DFT results

ZrVCoSi2 (I-4m2)
functional: AM05
D(E) averaged from about 0.4 eV below to about 0.4 eV above EF: 0.896 states/eV per atom
spin polarization near EF: 13.43 %
largest atomic spin magnetic moment: 1.037 μ_B

orthorhombic lanthanum copper gold germanide (La4CuAu2Ge) (Pmm2, orthorhombic)
functional: optB88-vdW
D(E) averaged from about 0.4 eV below to about 0.4 eV above EF: 0.967 states/eV per atom